Calculated properties

r²SCAN+SOC predicts that BaGaP2O8 (No. 12) has a near-Fermi-level density of states (DOS, window half-width ≈ 0.4 eV) of 0.683 states/eV per atom.
hybrid DFT (HSE06) predicts that a neutral Pd-on-Ag antisite in PdAg2GaF6 (P-1) (30-atom cell) (remark: doubtful: the average over energy may be far from the value at the Fermi level itself, and can even change the other way) has a near-Fermi-level density of states (DOS, window half-width ≈ 0.4 eV) of 0.187 states/eV per atom.